1. rhombohedral AlLaO3, interstitial K (K_{i}) diffusion, path: the lowest for long-range travel, charge +1: r2SCAN (remark: rough, as the host's stress is far from linear; a rival form or path lies close; not checked against measurements) lowest principal value of the saddle's elastic dipole less the ground state's orientation average (positive if it expands the crystal) -7.0 eV, middle principal value of the saddle's elastic dipole less the ground state's orientation average (positive if it expands the crystal) 4.9 eV, highest principal value of the saddle's elastic dipole less the ground state's orientation average (positive if it expands the crystal) 21.0 eV
2. sinoite (Si2N2O), interstitial Pd (Pd_{i}) diffusion, path: the lowest for long-range travel along one line, charge +1: PBEsol (remark: a rival form or path lies close; the supercell may bias an open shell's anisotropy; not checked against measurements) lowest principal value of the saddle's elastic dipole less the ground state's orientation average (positive if it expands the crystal) 2.3 eV, middle principal value of the saddle's elastic dipole less the ground state's orientation average (positive if it expands the crystal) 3.3 eV, highest principal value of the saddle's elastic dipole less the ground state's orientation average (positive if it expands the crystal) 7.8 eV
3. zinc-blende ZnS, vacancy-mediated In diffusion on the Zn sublattice, path: the lowest for long-range travel, charge -1: r2SCAN (remark: a rival form or path lies close; not checked against measurements) lowest principal value of the saddle's elastic dipole less the ground state's orientation average (positive if it expands the crystal) -2.1 eV, middle principal value of the saddle's elastic dipole less the ground state's orientation average (positive if it expands the crystal) 2.1 eV, highest principal value of the saddle's elastic dipole less the ground state's orientation average (positive if it expands the crystal) 4.1 eV
4. CaF2 [Fm-3m], vacancy-mediated Be diffusion on the Ca sublattice, path: the lowest for long-range travel, charge -2: PBEsol (remark: not checked against measurements) lowest principal value of the saddle's elastic dipole less the ground state's orientation average (positive if it expands the crystal) -3.0 eV, middle principal value of the saddle's elastic dipole less the ground state's orientation average (positive if it expands the crystal) 5.0 eV, highest principal value of the saddle's elastic dipole less the ground state's orientation average (positive if it expands the crystal) 12.4 eV
5. zinc-blende GaSb [F-43m], B migration by the interstitial mechanism, path: the lowest for long-range travel, charge +1: HSE06 (remark: a rival form or path lies close; not checked against measurements) lowest principal value of the saddle's elastic dipole less the ground state's orientation average (positive if it expands the crystal) -1.6 eV, middle principal value of the saddle's elastic dipole less the ground state's orientation average (positive if it expands the crystal) 3.2 eV, highest principal value of the saddle's elastic dipole less the ground state's orientation average (positive if it expands the crystal) 10.0 eV
6. anatase TiO2, interstitial Ru (Ru_{i}) diffusion, path: the lowest for long-range travel, charge +4: HSE06 (remark: a rival form or path lies close; the supercell may bias an open shell's anisotropy; not checked against measurements) lowest principal value of the saddle's elastic dipole less the ground state's orientation average (positive if it expands the crystal) -9.6 eV, middle principal value of the saddle's elastic dipole less the ground state's orientation average (positive if it expands the crystal) -3.4 eV, highest principal value of the saddle's elastic dipole less the ground state's orientation average (positive if it expands the crystal) 2.5 eV
7. rock-salt MgO, interstitial Pd (Pd_{i}) diffusion, path: the lowest for long-range travel, charge +2: HSE06 (remark: not checked against measurements) lowest principal value of the saddle's elastic dipole less the ground state's orientation average (positive if it expands the crystal) -9.3 eV, middle principal value of the saddle's elastic dipole less the ground state's orientation average (positive if it expands the crystal) -0.5 eV, highest principal value of the saddle's elastic dipole less the ground state's orientation average (positive if it expands the crystal) 3.3 eV
8. zircon-type ZrSiO4, interstitial In (In_{i}) diffusion, path: the lowest for long-range travel along one line, charge +3: PBEsol (remark: a rival form or path lies close; not checked against measurements) lowest principal value of the saddle's elastic dipole less the ground state's orientation average (positive if it expands the crystal) -18.2 eV, middle principal value of the saddle's elastic dipole less the ground state's orientation average (positive if it expands the crystal) 4.3 eV, highest principal value of the saddle's elastic dipole less the ground state's orientation average (positive if it expands the crystal) 6.1 eV
9. zinc-blende InP, vacancy-mediated N diffusion on the P sublattice, path: the lowest for long-range travel, charge -1: HSE06 (remark: a rival form or path lies close; the same calculation in r2SCAN missed its lab check) lowest principal value of the saddle's elastic dipole less the ground state's orientation average (positive if it expands the crystal) -7.3 eV, middle principal value of the saddle's elastic dipole less the ground state's orientation average (positive if it expands the crystal) 5.9 eV, highest principal value of the saddle's elastic dipole less the ground state's orientation average (positive if it expands the crystal) 12.8 eV
10. HfSiO4 [I41/amd], Fe migration by the interstitial mechanism, path: the lowest for long-range travel along one line, charge +3: r2SCAN (remark: the supercell may bias an open shell's anisotropy; not checked against measurements) lowest principal value of the saddle's elastic dipole less the ground state's orientation average (positive if it expands the crystal) -2.2 eV, middle principal value of the saddle's elastic dipole less the ground state's orientation average (positive if it expands the crystal) 1.3 eV, highest principal value of the saddle's elastic dipole less the ground state's orientation average (positive if it expands the crystal) 3.6 eV
11. cubic Sc2O3 [Ia-3], interstitial Zn (Zn_{i}) diffusion, path: the lowest for long-range travel, charge +2: HSE06 (remark: not checked against measurements) lowest principal value of the saddle's elastic dipole less the ground state's orientation average (positive if it expands the crystal) -1.7 eV, middle principal value of the saddle's elastic dipole less the ground state's orientation average (positive if it expands the crystal) 9.0 eV, highest principal value of the saddle's elastic dipole less the ground state's orientation average (positive if it expands the crystal) 11.0 eV
12. A-type La2O3, interstitial Zr (Zr_{i}) diffusion, path: the lowest for long-range travel within one plane, charge +2: PBEsol (remark: a rival form or path lies close; the supercell may bias an open shell's anisotropy; not checked against measurements) lowest principal value of the saddle's elastic dipole less the ground state's orientation average (positive if it expands the crystal) 0.0 eV, middle principal value of the saddle's elastic dipole less the ground state's orientation average (positive if it expands the crystal) 4.0 eV, highest principal value of the saddle's elastic dipole less the ground state's orientation average (positive if it expands the crystal) 25.7 eV
13. CuAu-I ordered GaInAs2, interstitial Br (Br_{i}) diffusion, an ordered alloy, path: the lowest for long-range travel within one plane, charge +1: HSE06 (remark: a rival form or path lies close; not checked against measurements) lowest principal value of the saddle's elastic dipole less the ground state's orientation average (positive if it expands the crystal) -2.5 eV, middle principal value of the saddle's elastic dipole less the ground state's orientation average (positive if it expands the crystal) -0.9 eV, highest principal value of the saddle's elastic dipole less the ground state's orientation average (positive if it expands the crystal) 8.9 eV
14. zinc-blende AlAs [F-43m], He migration by the interstitial mechanism, path: the lowest for long-range travel, charge 0: r2SCAN (remark: not checked against measurements) lowest principal value of the saddle's elastic dipole less the ground state's orientation average (positive if it expands the crystal) -2.1 eV, middle principal value of the saddle's elastic dipole less the ground state's orientation average (positive if it expands the crystal) 3.0 eV, highest principal value of the saddle's elastic dipole less the ground state's orientation average (positive if it expands the crystal) 3.0 eV
15. body-centered cubic Nb, vacancy-mediated Ta diffusion on the Nb sublattice, path: the lowest for long-range travel: RPBE (remark: an unconfirmed saddle; the same calculation in PBEsol missed its lab check) lowest principal value of the saddle's elastic dipole less the ground state's orientation average (positive if it expands the crystal) -6.4 eV, middle principal value of the saddle's elastic dipole less the ground state's orientation average (positive if it expands the crystal) 2.9 eV, highest principal value of the saddle's elastic dipole less the ground state's orientation average (positive if it expands the crystal) 2.9 eV